Computed values

With rev-vdW-DF2//r2SCAN+rVV10, we obtain for (cyclopentadienyl)tris(dimethylamido)hafnium adsorbed on a full inhibitor layer of CF3COOH (bound by CF3COOH + OH* → C2O2F3* + H2O; 4.2 per nm²) on amorphous HfO2 film surface with an areal OH density of 6.7/nm² (cell footprint 1.19 nm²) (remark: not checked against measurements; one patch of a glass that a learned potential made) a molecular E_ads, negative for exothermic adsorption of -0.55 eV.
Calculations on an N atom (in C8H24N4Ta; bonded to 2 C and Ta; N-C 1.44 to 1.46 Å, N-Ta 2.04 Å) of reacted Ta(NMe2)5 (split into C8H24N4Ta (on Rh) and C2H6N (on Rh)) on bare Rh(111) (coverage 1.01 per nm²) with r2SCAN+rVV10 (remark: other products may be lower) yield a height along the surface normal, measured from the adsorbate-free slab's topmost heavy atom of 3.2 Å.
Calculations on TiO (space group P-62m) with optB88-vdW//rev-vdW-DF2 (remark: not checked against measurements) yield a formation energy per atom of -2.82 eV/atom. In the lab, TiO (cubic, Fm-3m) shows a formation enthalpy of -519.7 kJ/mol (298 K).
With HISS, we obtain for a Si vacancy defect near the (001) Si/Si3N4 interface (2.5 Å into the Si from interface 2, at a site bonded to 4 Si) (remark: one site in one model; shallow levels aren't counted; includes a wider rearrangement of the stack) an energetically favored charge state with EF at the VBM of silicon of 0.00 e and a thermodynamically stable charge state for EF at the Si CBM of -1 e.
Calculations on ruthenium (0001) surface (hcp) with one sulfur adatom in each surface cell (surface unit cell of area 101 Å²) with LAK + Boltzmann transport (remark: the same calculation in r2SCAN missed its lab check) yield a complement of the specularity parameter, 1 - p (0 for specular scattering) of 0.379, a surface-scattering contribution to the resistivity–thickness product per surface, thick-film limit of 2.72 μΩ cm nm, a defect cross-section for diffuse scattering of 34.8 Å² and an increase in ρt over the clean surface, normalized to 1 defect per nm² of 2.50 μΩ cm nm.
Calculations on the reaction MoO2Cl2 → MoO2Cl* + Cl* on bare TiC(100) (1.21 nm² cell, gas at 10 Pa) with transition-state theory on optB88-vdW//r2SCAN+rVV10 (remark: r2SCAN+rVV10 missed its lab check on sticking probabilities; the product can fall back, so it assumes a further step that takes 1 s; the saddle may be that of another motion) yield a log10 of the net turnover frequency in s⁻¹ at 150 °C, neglecting competing reactions of -9.3, a log10 of the net turnover frequency in s⁻¹ at 250 °C, neglecting competing reactions of -7.2, a log10 of the net turnover frequency in s⁻¹ at 350 °C, neglecting competing reactions of -5.8 and a log10 of the net turnover frequency in s⁻¹ at 450 °C, neglecting competing reactions of -4.8.
With GGA-PBEsol, we obtain for F at the coincidence interface of Ir(111) with Ta-terminated WC-type TaN(0001) (one solute atom per 1.02 nm², matched at 16:13 surface cells, rotated by 13.9°, TaN strained by 2.7% and 2.7%) (remark: not checked against measurements; an idealized interface, with no sites tried inside the TaN) an E_seg at the most favorable segregation site, relative to a substitutional site in bulk Ir (negative if bound) of -4.11 eV.
Calculations on an ordered monolayer of the carboxylic acid C9H18O2 (R-COOH → RCOO* + ½ H2, R = octyl) on pristine Cu(111) (Γ = 5.21 molecules nm⁻², 2/cell) with BEEF-vdW on rev-vdW-DF2 geometries (remark: this kind of calculation missed its lab check; such changes were mostly too negative) yield a work function shift ΔΦ on coating of -0.87 eV.
With HSE, we obtain for polar orthorhombic (Pca21) ZrO2 with Mg on 3.12% of the cation sites and Nb on 6.25% of the cation sites (stress-free, one quasi-random Zr29Nb2MgO64 cell, single domain, axis 1 the long one and 3 along the polarization as counted from fluorite) (remark: not checked against measurements) a piezo coefficient d33 of -1.7 pm/V, a piezo coefficient d31 of -6.3 pm/V, a piezo coefficient d32 of -2.5 pm/V, a piezo coefficient d15 of -5.1 pm/V, a piezo coefficient d24 of 7.9 pm/V and a film piezoelectric modulus d33,f under substrate clamping, along c of -3.90 pm/V.
With HSE06 on r2SCAN+rVV10 geometries, we obtain for antipolar orthorhombic (Pbca) ZrO2 with Cd on 6.25% of the cation sites and compensating vacancies on 3.12% of the O sites (stress-free, one quasi-random Zr30Cd2O62 cell) (remark: not checked against measurements) a highest occupied level relative to that of the polar Pca2_1 phase, aligned at the anions of -0.15 eV and a CBM relative to the polar Pca21 phase's CBM, anion-aligned of -0.03 eV.
With DD-r2SCAN, we obtain for a Ta_{Si} center in beta-Si3N4 (most stable geometry for each charge state) (remark: the supercell may bias an open shell's anisotropy; not checked against measurements) a minimum principal component of the elastic dipole tensor for q = 0 (positive = expansive) of 9.7 eV, a second-largest principal component of the elastic dipole tensor for charge state 0 (positive if the defect expands the lattice) of 19.4 eV and a largest eigenvalue of the defect force-dipole tensor at charge 0 (positive when the defect expands the lattice) of 24.3 eV.
Calculations on SnO2 (P42/mnm) with Cl on 1.56% of the O sites (8.6×10²⁰ cm⁻³) (periodic array of neutral dopants, at the undoped r2SCAN lattice, site symmetry mm2, no spin-orbit coupling) with LAK on r2SCAN geometries (remark: not checked against measurements; another form is close in energy, and other methods may prefer it) yield a ΔEV on doping (host-core aligned) of -0.021 eV, a Bloch character retained by the valence band edge of 96 %, a fraction of the valence band edge state on chlorine of 0.5 %, a CBM energy of the doped crystal relative to the pristine CBM, after alignment at the host cores of -0.015 eV, a spectral weight retained by the conduction band edge of 99 % and a Cl contribution to the conduction band minimum of 0.7 %.
With CCSD(T)//ωB97X-D3(BJ), we obtain for the process AsHF2(g) + e⁻ → AsF2(g) + H⁺(g) + 2e⁻ (remark: not checked against measurements) a thermodynamic threshold energy at 0 K of 16.48 eV.
Calculations on the gas-phase electron–BF2(NH3) collision process yielding the BF(NH3)⁺ fragment ion, a neutral F atom and 2 free electrons with B2GP-PLYP-D3(BJ)//ωB97X-D3(BJ) (remark: not checked against measurements) yield a thermodynamic threshold energy at 0 K of 12.60 eV.
Calculations on an interstitial O2 molecule in amorphous In-Ga-Zn oxide (In:Ga:Zn = 1:1:2) (at a site beside a void where it rests at charge 0 as a triplet O2 molecule, with O bonded to no metal, and O bonded to no metal, Fermi level at the conduction band minimum, against O2 gas) with r²SCAN (remark: a learned potential made the glass; not checked against measurements, and a related check on crystals missed; without dispersion; one site in one model; includes a lasting rearrangement of the glass) yield a formation energy in charge state -1 of -0.27 eV and a formation energy in charge state -2 of -1.08 eV.
Calculations on the reaction O-H* + MoOCl4 → O-MoCl4(OH)* on hydroxylated α-cristobalite SiO2(101) (4.9 single silanols/nm²) (at a gas pressure of 10 Pa, in a 1.63 nm² simulation cell) with transition-state theory on r2SCAN+rVV10 (remark: this method missed its lab check on sticking probabilities; a higher saddle may lie on the way; the product can fall back, so it assumes a further step that takes 1 s; with estimated vibrations) yield a log10 of the net turnover frequency in s⁻¹ at 150 °C, neglecting competing reactions of -8.4, a log10 of the net turnover frequency in s⁻¹ at 250 °C, neglecting competing reactions of -9.4, a log10 of the net turnover frequency in s⁻¹ at 350 °C, neglecting competing reactions of -10.1 and a log10 of the net turnover frequency in s⁻¹ at 450 °C, neglecting competing reactions of -10.5.
With RPBE//rev-vdW-DF2, we obtain for Ir(EtCp) adsorbed on Ir(111) (remark: the same calculation in rev-vdW-DF2 missed its lab check) an energy of formation from Ir(s), CH4(g) and H2(g) of 7.60 eV.
Calculations on the Si adatom on the Si-terminated C54 TiSi2(111) surface (ideal cut, with a the shortest axis and c the longest) with r2SCAN + transition-state theory with r2SCAN vibrations (remark: this method missed its lab check on pure metals' adatoms; another, rearranged cut of this plane is lower; the path runs obliquely to this direction) yield a log10 of the defect diffusion coefficient along [-110] in cm²/s at 300 °C of -8.2, a log10 surface mass diffusivity δD [cm³/s], stoichiometric crystal, [-110] direction, 100 °C of -24.5, a log10 surface mass diffusivity δD [cm³/s], stoichiometric crystal, [-110] direction, 300 °C of -19.3 and a log10 surface mass diffusivity δD [cm³/s], stoichiometric crystal, [-110] direction, 400 °C of -17.9.
With r²SCAN, we obtain for carbon at the coincidence-lattice interface of copper (111) with the nitrogen-terminated (0001) face of WC-type TaN (one solute per 0.66 nm² of interface, lattice-matched at 4:3 surface cells with a 30° twist, mismatch strain of -0.6% and -0.6% taken up by TaN) (remark: this method missed its lab check; an idealized interface, with no sites tried inside the TaN; the fracture surfaces are metastable) a Rice-Wang change in cleavage work per impurity atom (negative when embrittling), impurity left on the TaN side of the cleaved interface of -1.07 eV and a change in work of separation per unit area, solute on the TaN fracture surface of -0.26 J/m^2.
With GGA-PBEsol, we obtain for wz-Ga0.75Sc0.25N with a cation-site B concentration of 4.17% (cell and ions relaxed to zero stress, one Ga34Sc12B2N48 SQS cell, single ferroelectric domain) (remark: the same calculation in r2SCAN+rVV10 missed its lab check) a piezo coefficient d33 of 9.1 pm/V, a piezo coefficient d31 of -3.7 pm/V, a piezo coefficient d15 of -3.0 pm/V and a film piezoelectric modulus d33,f under substrate clamping, along c of 5.70 pm/V.
With CCSD(T)//ωB97X-D3(BJ), we obtain for the gas-phase dissociative electron attachment e⁻ + GaMeI → GaI + CH3⁻ (remark: not checked against measurements) a thermodynamic threshold energy at 0 K of 0.85 eV.
With scalar-relativistic CCSD(T), we obtain for a single gas-phase pair of neutral Ga and Au atoms (lowest-energy electronic solution found, vs. two non-interacting atoms) (remark: not checked against measurements) a two-body interaction energy at 1.5 Å separation of 17.36 eV, a two-body interaction energy at 1.6 Å separation of 9.601 eV, a two-body interaction energy at 1.8 Å separation of 1.426 eV, a two-body interaction energy at 2 Å separation of -1.832 eV and a two-body interaction energy at 2.2 Å separation of -2.981 eV.
Calculations on the reaction of H2O2 with Ge(GeH3)4 in water to give H2O and Ge(GeH3)3(OGeH3) (undissociated species, c = 1 mol/L, pure H2O as implicit solvent only) with ωB97M-V/SMD//B3LYP-D4 (remark: checked against only a few measurements) yield a G(products) − G(reactants) at 25 °C of -328.9 kJ/mol and a reaction electronic energy of -340.6 kJ/mol.
Calculations on gaseous C4H2 (name: butadiyne) with CCSD(T)//ωB97X-D3(BJ) yield a VIE of 10.36 eV and an adiabatic ionization potential of 10.15 eV.
Calculations on the oxidative addition reaction Ru(CO)3 + H2O → RuH(OH)(CO)3 in the gas phase with transition-state theory with Eckart tunneling on CCSD(T)//ωB97X-D3(BJ) (remark: the same calculation in ωB97M-V missed its lab check on rates; overstated, as the saddle lies below the reactants; may be far slower at low pressure; its basis overbinds saddles with such heavy atoms, so the barrier is probably too low) yield a decadic logarithm of the reaction rate constant in cm³ per molecule per second at 100 °C in the high-pressure limit of -12.5, a decadic logarithm of the reaction rate constant in cm³ per molecule per second at 200 °C in the high-pressure limit of -12.7, a decadic logarithm of the reaction rate constant in cm³ per molecule per second at 300 °C in the high-pressure limit of -12.8 and a decadic logarithm of the reaction rate constant in cm³ per molecule per second at 400 °C in the high-pressure limit of -12.8.
Calculations on interstitial O in amorphous InGaZnO4 (at a site where it rests at charge 0 as a peroxide ion, with O bonded to Ga at 1.96 Å, Zn at 2.07 Å, In at 2.38 Å, and O bonded to Ga at 2.05 Å, Ga at 2.12 Å, In at 2.38 Å, Fermi level at the conduction band minimum, against ½O2) with HISS (remark: a learned potential made the glass; not checked against measurements, and a related check on crystals missed; a single hole may be bound too weakly; one site in one model; includes a lasting rearrangement of the glass) yield a formation energy in charge state -1 of -0.29 eV.
Calculations on the gas-phase bond fission of CF2Cl yielding CF2 + Cl with B2GP-PLYP-D3(BJ)//ωB97X-D3(BJ) (remark: not checked against measurements) yield a BDE(0 K) of 2.09 eV.
With B2GP-PLYP-D3(BJ)//ωB97X-D3(BJ), we obtain for the gas-phase dissociative ionization e⁻ + As(SiH3) → As + SiH3⁺ + 2 e⁻ (remark: not checked against measurements) a thermodynamic threshold energy at 0 K of 10.42 eV.
With r²SCAN, we obtain for a W_{Al} center in wurtzite AlN (space group P6_3mc) (most stable geometry for each charge state) (remark: not checked against measurements) a relaxation volume of the defect with charge +2, electron chemical potential at the VBM of 5.9 Å³, a charge-state +2 relaxation volume, Fermi level pinned to the conduction band edge of 19.4 Å³, a rate of change of the formation energy with equibiaxial tensile strain in (001), charge +2, Fermi level at the top of the valence band of 19 meV/%, a lowest slope of formation energy vs. tensile strain among defect orientations, uniaxial stress along [100], charge +2, Fermi level at the valence band maximum of -9 meV/% and a max. dE_f/dε over orientations (uniaxial stress ∥ [100], tensile ε > 0, q = +2, EF = E_VBM) of 14 meV/%.
With r2SCAN+rVV10, we obtain for a short-circuited HfN(111)/Hf0.5Zr0.5O2(001)/HfN(111) capacitor with a polar Pca2_1 film and Hf-terminated electrodes (8 cation planes thick, ordered alloy, rock-salt HfN strained to fit the film, abrupt single-domain model, polarization counted from cubic fluorite, planes counted from the interface that the polarization points away from) (remark: not checked against measurements; the electrode is strained by up to 5.3%; the film became distorted at an interface) a layer-resolved density of states at EF for cation layer 7 of 0.056 per eV per cation and a layer-resolved density of states at EF for cation layer 8 of 0.36 per eV per cation.
Calculations on the gas-phase dissociative electron attachment e⁻ + Ta(NEtMe) → Ta + NEtMe⁻ with ωB97M-V//ωB97X-D3(BJ) (remark: not checked against measurements; an atom's spin-orbit lowering may be too small) yield a thermodynamic threshold energy at 0 K of 2.80 eV.
With HSE, we obtain for C on Si's site next to a vacancy of Si in 4H-SiC (space group P63mc) (4H polytype, charge -2, spin 1, on the hexagonal site of Si and the quasi-cubic site of Si, about C1 symmetry, nucleus: Si with 4 C at 1.83 to 1.93 Å, 3.53 Å from the atom with the most spin) a Voronoi atomic spin population ρ of 0.007 electrons, an atomic s spin population ρs (PAW sphere) of -0.003 electrons, a p-orbital spin population in the atom's PAW sphere of -0.008 electrons and a d contribution to the site's PAW-sphere spin magnetisation of 0.010 electrons.